Computed values

We ran r2SCAN+rVV10 on an isolated slab with 6 metal-atom layers built from bulk P42/nmc Hf₀.₅Zr₀.₅O₂ in the (001) orientation (indexing cell 3.6 × 3.6 × 5.2 Å, alternate-plane Hf/Zr order, substitution per face: 2 × (2 F for one O) per 26 Å²) (remark: not checked against measurements; the film left that phase as it relaxed, and what it became depends on the search) and found that its average net cation charge from Bader analysis in cation layer 1 from the surface, mean of both surfaces is 2.79 e, its average net cation charge from Bader analysis in cation layer 2 from the surface, mean of both surfaces is 2.68 e and its average net cation charge from Bader analysis in cation layer 3 from the surface, mean of both surfaces is 2.68 e.

We ran r2SCAN+rVV10 on a free-standing (010) slab of antipolar orthorhombic (Pbca) ZrO₂ with 6 cation layers (planes indexed in a 10.1 × 5.3 × 5.1 Å lattice, strained by -1.5% along both in-plane axes, bare surfaces) (remark: not checked against measurements) and found that its average net cation charge from Bader analysis in cation layer 1 from the surface, mean of both surfaces is 2.59 e, its average net cation charge from Bader analysis in cation layer 2 from the surface, mean of both surfaces is 2.67 e and its average net cation charge from Bader analysis in cation layer 3 from the surface, mean of both surfaces is 2.67 e.

When a freestanding HfO₂ membrane with (101) faces and 5 cation layers, derived from the polar oIII polymorph (Pca2_1) (polar axis along c, clean surfaces) is calculated with r2SCAN+rVV10 (remark: not checked against measurements; it may have no barrier to the lower form; only metastable), the layer-averaged cation Bader charge (cation layer 1, numbered from the positive face of the polarisation) is 2.54 e, the layer-averaged cation Bader charge (cation layer 2, numbered from the positive face of the polarisation) is 2.62 e, the layer-averaged cation Bader charge (cation layer 3, numbered from the positive face of the polarisation) is 2.66 e, the layer-averaged cation Bader charge (cation layer 4, numbered from the positive face of the polarisation) is 2.65 e and the layer-averaged cation Bader charge (cation layer 5, numbered from the positive face of the polarisation) is 2.59 e.

When an unsupported orthorhombic TiO₂(110) film (α-PbO₂ type, Pbcn, 5 cation layers) (indices defined for lattice constants 4.5, 5.5, 4.9 Å, nothing adsorbed) is calculated with r2SCAN+rVV10 (remark: not checked against measurements), the average net cation charge from Bader analysis in cation layer 1 from the surface, mean of both surfaces is 2.30 e, the average net cation charge from Bader analysis in cation layer 2 from the surface, mean of both surfaces is 2.35 e and the average net cation charge from Bader analysis in cation layer 3 from the surface, mean of both surfaces is 2.36 e.